{"compound": "amorphous gallium zinc oxide with an atomic Ga:Zn ratio of 1:2", "system": "Ga atom (bonded to 4 O; 3.96 Å from the defect) at an O vacancy (charge 0; the missing O was bonded to 1 Ga and 2 Zn; nearest metals Ga at 1.5 Å, Zn at 1.5 Å, Zn at 2.1 Å, Ga at 3.2 Å and Zn at 3.4 Å)", "method": "r²SCAN", "remark": "not checked against measurements; a learned potential made the glass; with the core hole its sign may differ", "Ga 1s binding energy shift in the initial-state approximation, relative to the Ga mean in the pristine film [eV]": -0.21, "initial-state chemical shift of the Ga 1s XPS binding energy from the same atom's defect-free value [eV]": 0.02}
{"compound": "diffusion of molybdenum along the Σ3 (112)[1-10] symmetrical tilt grain boundary in body-centered cubic tungsten", "method": "GGA-PBEsol", "remark": "the same calculation in r2SCAN missed its lab check", "E_seg relative to the most stable bulk W site (negative = bound) [eV]": -0.04}
{"compound": "ZrN", "space_group": "Fm-3m", "system": "in biaxial tension in (110), equal strains in the plane, free along its normal", "method": "r²SCAN", "out-of-plane strain at 0.8% biaxial strain [%]": -0.6, "out-of-plane strain at 2% biaxial strain [%]": -1.4, "out-of-plane strain at 4% biaxial strain [%]": -2.5, "out-of-plane strain at 6% biaxial strain [%]": -3.5, "out-of-plane strain at 8% biaxial strain [%]": -4.3}
{"compound": "single W adatom on Ga-substituted Ta(110) (Ga in 1/4 of the top layer)", "method": "RPBE", "remark": "not checked against measurements; the added element's arrangement is assumed", "Ea for hopping along the fast-diffusion direction [eV]": 1.419, "activation energy for adatom exchange with a surface atom [eV]": 0.951}
{"compound": "oxidative attack of H2SO5 on the Si–Ge bond of the Si(GeH3)3–GeH3 cluster model of SiGe in water", "system": "one-step oxidation mechanism, with 3 additional explicit waters, etchant as a preformed complex at 1 M", "method": "ωB97M-V/SMD//B3LYP-D4", "remark": "this method missed its lab check; the change with temperature is unreliable; probably too high, as this functional overestimates saddles with a long O-O bond; ωB97M-V's barriers for Ge and SiGe are far above those from measured etch rates", "Gibbs free energy of activation ΔG‡ at 80 °C for the greatest climb from the reactants or any previously reached minimum [kJ mol⁻¹]": 149.9, "decadic logarithm of the Eyring–Polanyi rate per bond in s⁻¹ at 80 °C with the pre-formed etchant complex at 1 mol dm⁻³": -9.3, "Gibbs free energy of activation ΔG‡ at 130 °C for the greatest climb from the reactants or any previously reached minimum [kJ mol⁻¹]": 158.6, "decadic logarithm of the Eyring–Polanyi rate per bond in s⁻¹ at 130 °C with the pre-formed etchant complex at 1 mol dm⁻³": -7.6}
{"compound": "baddeleyite-type HfO2", "system": "(La_Hf–F_i) defect complex, most stable configuration of each charge state", "method": "DD-r2SCAN", "remark": "not checked against measurements", "lowest diagonal component of the elastic dipole tensor in its principal axes, for charge state -2 and a Fermi level at the valence band edge (positive if it swells the crystal) [eV]": 19.4, "median eigenvalue of Pij for q = -2 and EF = Ev (positive = lattice expansion) [eV]": 23.2, "maximum principal elastic dipole, charge -2, EF − E_VBM = 0 (positive for expansion) [eV]": 30.6}
{"compound": "AB-type thermal ALD of Ni2Si (A = Ni(CO)4, B = SiH2Cl2) on the Ni-terminated δ-Ni2Si(100) surface in the b < a < c cell setting", "system": "doses: 10 Pa for 2 s then 100 Pa for 10 s, with 5 s purges", "method": "a mean-field microkinetic model on rev-vdW-DF2 (worse than guessing on published processes)", "remark": "this model missed its lab check; growth from the precursor alone may be false; the model has no sink for the precursor's carbon, so any that stays limits growth; some by-products' volatility is assumed; by-products leave only because the model's crowding weakens their binding; unlimited, CVD-like growth from an endless supply of gas, off the film's composition, with solid SiO2 favoured", "net GPC (Ni, 100 °C) [atoms/nm²]": 1700, "net GPC (Si, 100 °C) [atoms/nm²]": 1700}
{"compound": "interstitial C atom close to the interface between Al2O3 and 4H-SiC(0001)", "system": "3.6 Å into the 4H-SiC from interface 2, the C face, (000-1), of 4H-SiC against Al2O3, bonded to 1 C + 3 Si at charge +2, bonded to 1 C + 3 Si at charge -2", "method": "HSE", "remark": "one site in one model; not converged with the cell's size; this method missed its lab check; includes rebonding", "total mass-weighted displacement, +2/0 [amu^½ Å]": 6.3}
{"compound": "(0001)-oriented hexagonal La2O3 with a hydroxylated surface carrying 10.0 OH sites per nm²", "system": "C atom (in C12H29N3Ta; bonded to N and 3 C) of the adsorbed product of the step O-H* + Ta(NtBu)(NEt2)3 → O-Ta(NtBu)(NEt2)2* + HNEt2, areal coverage of 0.83 per square nanometer", "method": "HSE06 ΔSCF on r2SCAN+rVV10 geometries", "remark": "not checked against measurements; one of several forms of this termination; the surface is metastable, as it has a lower form; the product may have lower forms; a little less sure, as it converged slowly", "core-level C 1s binding-energy shift (relative to C bonded to N and 3 C in gaseous Ta(NtBu)(NEt2)3) [eV]": -1.40}
{"compound": "4H-SiC", "space_group": "P63mc", "system": "Mg on Si's site next to interstitial C, on the quasi-cubic site of Si, net spin 1 μB at charge +1 and 0 μB at charge 0, in a metastable form at charge 0", "method": "HISS", "remark": "it has rearranged away from the named sites; this method missed its lab check", "charge-state transition level (0/1+) referenced to the VBM [eV]": 1.50, "charge-state transition level (0/1+) under the CBM [eV]": 2.18}
{"compound": "clean Mo(110) surface", "system": "C atom (in C3H11AlN; bonded to 3 H and N; one of 3 alike) of reacted AlH3(NMe3) (split into C3H11AlN (on Mo) and H (on Mo)), areal coverage of 0.89 per square nanometer", "method": "PBEsol ΔSCF on r2SCAN+rVV10 geometries", "remark": "not checked against measurements; other products may be lower; the hole is probably overscreened in this small cell; a charge-transfer final state, so the main line may lie higher", "core-level C 1s binding-energy shift (relative to C bonded to 3 H and N in gaseous AlH3(NMe3), after adding the adsorbate-free surface's work function) [eV]": 0.01}
{"compound": "amorphous In-Ga-Zn oxide (In:Ga:Zn = 2:3:1)", "system": "Zn atom (bonded to 4 O; 3.55 Å from the defect) at an O vacancy holding one H (charge +1; as H on metal; the missing O was bonded to 1 In and 2 Ga; nearest metals Ga at 1.6 Å, In at 2.5 Å, Ga at 2.8 Å, Ga at 2.8 Å and In at 3.2 Å)", "method": "r²SCAN", "remark": "not checked against measurements; a learned potential made the glass; includes a lasting rearrangement of the glass; without the cell's charged background, about 0.2 eV higher per unit of positive charge; with the core hole its sign may differ", "Zn 1s binding energy shift in the initial-state approximation, relative to the Zn mean in the pristine film [eV]": 0.51, "initial-state chemical shift of the Zn 1s XPS binding energy from the same atom's defect-free value [eV]": 0.13}